DFT results

Calculations on potassium palladium(II) chloride (K2PdCl4) in No. 123 (at 300 K) with r2SCAN+rVV10 yield a κ_L along a of 0.99 W/(m·K), a κ_ph ∥ b of 0.99 W/(m·K) and a lattice part of the thermal conductivity along c of 0.89 W/(m·K).